Calculations on Co as a dilute alloying solute in Ga2Ti7O6 in C2/m with r2SCAN (remark: it replaces Ga) yield a heat of solution at saturation of 0.82 eV, a change of volume of -2.0 Å³ per solute atom and a solute moment of 1.7 μB.

Calculations on a (0 0 1) slab of β-BiAsO4 (terminated by 2 O over BiAs, from the bulk band edges) with r2SCAN yield an ionization energy of 7.78 eV.